{"formula": "4H-carborundum", "case": "Znᵢ, 4H host, 1×10²⁰ defects per cm³ in charge state +2, scattering by free electrons and holes omitted", "xc": "PBEsol (partly with r2SCAN force constants) + T-matrix and Boltzmann transport", "remark": "the same calculation in r2SCAN missed its lab check on dopants that give free carriers; the defect's scattering is probably a little low", "lattice thermal conductivity perpendicular to the c axis at 300 K [W/(m K)]": 168, "κph(300 K) along c [W/(m K)]": 151}